DFT results

Calculations on a Li dopant on a Zn site in ZnRh9W2 (P4/mmm) (1 in every 4 substituted) with r²SCAN+D3(BJ)-ATM yield a DOS within ~0.4 eV of EF of 0.714 states/eV per atom.
Calculations on NiTa8 (I4/mmm) with HSE yield a calculated VBM–CBM gap of 0.00 eV.
With HSE, we obtain for a (110) film of HfIrSn (about 9 Å thick) (remark: doubtful: this k-mesh is coarse for a metal) a workfunction of 3.99 eV.
Calculations on a neutral Ti vacancy (6-fold site) in Ti3VTe6 (R-3) (30-atom cell) with r²SCAN yield a DOS within ~0.4 eV of EF of 0.518 states/eV per atom, a spin polarization around the Fermi energy of 57.72 %, a total spin magnetic moment of the cell of 11.46 Bohr magnetons and a maximum local spin moment of 2.517 Bohr magnetons.